DFT results

optB86b-vdW on r2SCAN geometries gives dissolved Co in Ti (P63/mmc) (remark: the same calculation in r2SCAN missed its lab check on differences between solutes; this route is in doubt) an equilibrium activation energy of diffusion by vacancies, from its most stable site of 2.76 eV.
r2SCAN gives dissolved Li in Ir (Fm-3m) (remark: this method missed its lab check on differences between solutes) an equilibrium activation energy of diffusion by vacancies, from its most stable site of 4.12 eV.
r2SCAN predicts that hafnium impurity atoms dissolved in metallic rhodium (Fm-3m) (remark: this method missed its lab check on differences between solutes) has an equilibrium activation energy of diffusion by vacancies, from its most stable site of 3.56 eV.
r2SCAN predicts that tungsten impurity atoms dissolved in molybdenum (Im-3m) (remark: this method missed its lab check on differences between solutes) has an equilibrium activation energy of diffusion by vacancies, from its most stable site of 4.75 eV.
r2SCAN predicts that aluminum impurity atoms dissolved in zirconium (P6_3/mmc) (remark: this method missed its lab check on differences between solutes) has an equilibrium activation energy of diffusion by vacancies, from its most stable site of 3.43 eV.